Computed values

Formula; Space group; Method; Result
BiZr₅As₂; #140; DFT (r2SCAN); "mean atoms-in-molecules (AIM) charge on Zr 1.03 e; mean atoms-in-molecules (AIM) charge on Bi -1.69 e; mean atoms-in-molecules (AIM) charge on As -1.73 e"
La4Y3ScSe8; R-3m; r²SCAN+rVV10; "wavelength of the reflectance dip 400 nm; minimum reflectance of the dip 8 %"
Ni₄Hf₃Sb₄; #121; DFT (r2SCAN); "linear pressure coefficient of E_g 3.0 meV/GPa; theoretical band gap volume deformation potential -0.37 eV; theoretical rate of change of the minimum vertical gap with the natural logarithm of volume -0.82 eV; K 122 GPa"
In₂Zn₃O₆; #1; DFT (r2SCAN); "density of states effective mass for electrons 0.20 m_0; effective conduction band density of states (300 K) 2.2e+18 cm⁻³; CB1–CB2 separation 1.35 eV; hole effective mass 2.1 m_0; DOS effective mass m*_DOS (holes) 3.9 m_0; 300 K effective density of valence-band states N_V 1.9e+20 cm⁻³"